Simulation summary

Compound	Space group	Case	Theory	Remark	Result
surface reaction cyclo[C(CH2CH3)CH2CH2CH2CH](ads) → cyclo[C(CH2CH3)CH2CH2CHCH](ads) + H(ads) on Ru(10-15)	-	-	r2SCAN+rVV10//rev-vdW-DF2	not checked against measurements	reaction energy with each species adsorbed separately -0.46 eV
amorphous In-Zn oxide (In:Zn = 5:1)	-	O atom (bonded to 4 In and 1 Zn at 2.03 to 2.58 Å), defect-free, quenched sample 2	DFT-r2SCAN	such values missed their lab check; a learned potential made the glass	¹⁷O QCC (C_Q) -0.76 MHz; asymmetry η_Q of the quadrupole coupling tensor 0.64
clean (0001) facet of α-phase Al2O3	-	ordered monolayer of the alcohol C8H18O (R-OH → RO* + H*, R = octyl, H* on a surface anion), 5.11 molecules/nm², 1 per cell	r2SCAN+rVV10 on rev-vdW-DF2 geometries	this kind of calculation missed its lab check; such changes were mostly too negative	surface-dipole contribution to the work function change on coating (vacuum-level step, no band bending) 1.31 eV
Ga2O3 in the amorphous phase	-	Ga atom (bonded to 6 O; to 4 O without the defect; 3.55 Å from the defect) at an O vacancy holding one H (charge +1; as H on metal; the missing O was bonded to 3 Ga; nearest metals Ga at 1.7 Å, Ga at 1.8 Å, Ga at 2.4 Å, Ga at 3.0 Å and Ga at 3.1 Å)	DFT-r2SCAN	not checked against measurements; a learned potential made the glass; includes a lasting rearrangement of the glass; without the cell's charged background, about 0.2 eV higher per unit of positive charge; with the core hole its sign may differ	initial-state Ga 1s core-level binding energy shift relative to the Ga average in the defect-free film -0.38 eV; initial-state chemical shift of the Ga 1s XPS binding energy from the same atom's defect-free value -0.05 eV
clean Cu(100)	-	ordered monolayer of the amine C8H19N (R-NH2 → RNH2*, R = octyl), 5.26 molecules/nm², 2 per cell	rev-vdW-DF2	this kind of calculation missed its lab check	molecular layer thickness, taken as the vertical distance from the uncoated surface's top atom to the layer's top atom, H not counted 11.7 Å
clean, distorted cubic TaN(100) surface	-	surface N atom (bonded to 5 Ta, and to Hf of the adsorbate; 0.5 Å below the adsorbate-free surface's top heavy atom) beside intact adsorbed HfCl4, surface coverage 0.65 nm⁻²	RPBE ΔSCF on r2SCAN+rVV10 geometries	its lab check passed, but had no case like this; the thin slab distorts; the surface is metastable, as it has a lower form; the slab is probably too thin, so it may be 0.4 eV off	Fermi-referenced N 1s XPS binding energy calibrated to a single measured peak 398.36 eV; N 1s binding energy shift relative to the substrate peak -0.09 eV
gas-phase dissociative ionization e⁻ + WO2(NMe2) → WO2⁺ + NMe2 + 2 e⁻	-	-	ωB97M-V//ωB97X-D3(BJ)	not checked against measurements	thermochemical onset at 0 K 13.13 eV
wurtzite AlN	-	C-on-Al substitution, in the q = +1 charge state	DFT-PBEsol	-	on-site IFC of C (softest axis) 22.0 eV/Å²; intermediate principal value of the onsite force-constant tensor Φ_ii of the carbon atom 22.0 eV/Å²; largest eigenvalue of the on-site force-constant matrix of C 23.8 eV/Å²
pristine C54-TiSi2(001)	-	tetrakis(dimethylamido)hafnium adsorbed on a full inhibitor layer of 3-hexyne (bound by hexyne → C6H9* + H*; 2.6 per nm²), simulation cell cross-section 1.57 nm²	r2SCAN+rVV10	the slab has a lower form	d_min(H_molecule–H_inhibitor) 1.98 Å; height of the precursor's Hf relative to the undisturbed layer's topmost non-H atom 3.0 Å; q_Bader of the adsorbed molecule 0.01 e
the gas-phase silylation SiBr4 + Si2H6 → SiH3SiBr3 + SiH3Br	-	-	transition-state theory with Eckart tunneling on ωB97M-V//ωB97X-D3(BJ)	not checked against measurements	high-pressure-limit log₁₀(reaction efficiency per collision) at 100 °C -40.7; high-pressure-limit log₁₀(reaction efficiency per collision) at 200 °C -33.1; high-pressure-limit log₁₀(reaction efficiency per collision) at 300 °C -28.1; high-pressure-limit log₁₀(reaction efficiency per collision) at 400 °C -24.6
amorphous HfO2 with 6.7 OH per nm²	-	reaction O-H* + Hf(MeCp)2Me2 → O-Hf(MeCp)Me2* + MeCpH (Hf(MeCp)2Me2 = dimethylbis(methylcyclopentadienyl)hafnium) at a full inhibitor layer of butanethiol (bound by BuSH + OH* → C4H9S* + H2O; 3.3 per nm²), 1.19 nm² cell	optB88-vdW//r2SCAN+rVV10	not checked against measurements; a surface atom is drawn up, over an unknown barrier; one patch of a glass that a learned potential made; the separated products may be too high	energy of the separated products relative to the separated reactants 0.83 eV
In-Ga-Zn oxide (amorphous, 2:1:1 metal atomic ratio)	-	O atom (bonded to 1 In and 2 Zn; 3.00 Å from the defect) at interstitial H (charge -1; as a hydroxyl; nearest metals Ga at 2.3 Å, Ga at 2.4 Å, Zn at 2.6 Å, Zn at 2.6 Å and Zn at 2.6 Å)	HSE06 on r2SCAN geometries	such values missed their lab check; a learned potential made the glass; it may ionize in a larger cell; metals trap two of the electrons, and in HSE06 such forms are almost never as stable as charge +1	¹⁷O QCC (C_Q) 3.04 MHz
N-for-O substitution at a (011)-plane 90° domain wall with head-to-tail polarization in the Pca2_1 phase of HfO2	-	a twin that exchanges b and c, by the operation (a,c,b), charge -1, defect at (0.25, 0.75, 0.75) of the non-polar parent's cell, 3-fold O site, one defect per 74 Å² of wall, wall moving with oxygen staying in its cation tetrahedron	r2SCAN+rVV10	not checked against measurements	energy barrier for moving the defect-free domain wall over the same wall area 0.069 eV
gas-phase dissociation TaF4(OSiMe3)⁻ → TaF3(OSiMe3)⁻ + F	-	-	ωB97M-V//ωB97X-D3(BJ)	not checked against measurements	dissociation energy D_0 5.27 eV
Mo(C6H6)2 on bare alpha-MoO3(010)	-	intact molecule, surface coverage 0.77 nm^-2	rev-vdW-DF2//r2SCAN+rVV10	not checked against measurements; its spin isn't that in which it was relaxed; the gap nearly closes, so it's sensitive to the cell and method; at best metastable, as a reacted form is lower in r2SCAN+rVV10	E_ad (negative values indicate attraction to the surface) -1.96 eV
bare Ir(111)	-	S atom (bonded to 2 H, and to Ir of the surface) of intact adsorbed H2S, coverage 0.98 per nm²	r2SCAN ΔSCF on r2SCAN+rVV10 geometries	not checked against measurements; at best metastable, as a reacted form is lower	ΔE_B(S 2p3/2) relative to S bound to 2 H in H2S(g), with the adsorbate-free work function φ added to the Fermi-referenced E_B -0.69 eV; initial-state component of the S 2p3/2 XPS chemical shift with respect to S coordinated by 2 H in gaseous H2S, after addition of the adsorbate-free substrate's work function 2.80 eV; screening contribution to the S 2p3/2 binding energy shift with respect to S bound to 2 H in gaseous H2S, with the work function of the adsorbate-free surface added -3.49 eV
amorphous In-Zn-O with In:Zn = 1:3	-	O atom (bonded to 1 In and 3 Zn; 3.77 Å from the defect) at interstitial H (charge -1; as H on metal; nearest metals Zn at 1.6 Å, Zn at 1.9 Å, In at 2.9 Å, Zn at 3.0 Å and Zn at 3.0 Å)	HSE06 on r2SCAN geometries	such values missed their lab check; a learned potential made the glass; usually not the lowest form at this charge	¹⁷O QCC (C_Q) 2.16 MHz
CHNC(CH3)NCH* on Al/Co-terminated CoAl(110)	-	-	r2SCAN+rVV10//rev-vdW-DF2	the same calculation in rev-vdW-DF2 missed its lab check; the slab's lower magnetic state isn't used	formation energy referenced to gas-phase CH4, NH3 and H2 4.88 eV
layered hexagonal (held flat) Al0.75Sc0.25N with La on 4.17% of the cation sites	-	stress-free, one quasi-random Al34Sc12La2N48 cell	HSE06 on r2SCAN+rVV10 geometries	not checked against measurements	VBM relative to wurtzite, aligned at the anions 0.92 eV; CBO with respect to the wurtzite phase (anion-aligned, positive if higher than in wurtzite) -0.29 eV
CoSi2	Fm-3m	free-standing 0.71 nm thick (100) film, 5 atomic layers, both faces Si-terminated, 300 K, current along [001]	DFT-r2SCAN	not checked against measurements	ballistic Landauer conductance per width 8.04 G₀/nm; area-specific ballistic conductance G_bal/A 0.879 ×10¹⁵ S/m²; (G_bal/A)/(G_bal/A)_bulk 1.11; CRTA conductivity divided by the bulk value at identical τ 0.876
the reaction Al(CH3CH(CH2)CH3)(EtCp)* → Al(CH3CH(CH2)CH3)* + (EtCp)* on Al/Ni-terminated NiAl(110)	-	-	r2SCAN+rVV10//rev-vdW-DF2	this method puts whole depositions too far uphill	reaction energy with each species adsorbed separately -0.24 eV
gaseous AlMe(SiMe3)	-	name: methyl(trimethylsilyl)aluminium	ωB97M-V without VV10//ωB97X-D3(BJ)	not checked against measurements	isotropic static electronic polarizability 19.1 Å^3
gaseous SiMe2(OH)2	-	name: dihydroxydimethylsilane	ωB97X-D3(BJ)	-	ZPE 2.798 eV
amorphous InGaZnO4 generated with a cooling rate of 3 K/ps	-	In atom (bonded to 4 O; 2.58 Å from the defect) at interstitial H (charge -1; as a hydroxyl; nearest metals Ga at 2.5 Å, Zn at 2.5 Å, In at 2.6 Å, In at 2.6 Å and Zn at 3.3 Å)	LAK on r2SCAN geometries	such values missed their lab check, which had only other elements; a learned potential made the glass; it may ionize in a larger cell; metals trap two of the electrons, and in HSE06 such forms are almost never as stable as charge +1	quadrupole coupling constant C_Q of ¹¹⁵In -165 MHz